crystal  system  functional  shortest Si-Cu distance from the solute [Å]  QTAIM charge of the Si solute [e]  V_Vor(Si solute) [Å3]
Si at the Σ5 (001) twist grain boundary in fcc Cu  most stable site, one solute atom per 0.64 nm²  DFT-r2SCAN  2.32  0.16  11.7